HSE gives a (11-20) thin film of Ca2LaAg2Ge2 (calcium lanthanum silver germanide) (thickness: approx. 11 Å, indexing: ordered cell, substitution: Li for outermost Ag) a density of states within about 0.2 eV of the Fermi energy of 0.351 states/eV per atom.
GGA-PBEsol predicts that the (10-10) surface of TiPo (P63/mmc) (6.4 Å film) has a density of states within about 0.2 eV of the Fermi energy of 0.995 states/eV per atom.
r²SCAN predicts that the (001) facet of TaSn intermetallic (P2_13, No. 198) (8.1-Å-thick slab) has a density of states within about 0.2 eV of the Fermi energy of 0.495 states/eV per atom.
r2SCAN+SOC predicts that Ca2LaAu2 (P4/mbm) (remark: doubtful) has a density of states within about 0.2 eV of the Fermi energy of 0.651 states/eV per atom.